Simulation summary

ZrSnS3Se (space group P3m1), at 1.5 GPa
functional: LDA
V/N: 21.6 Å3/atom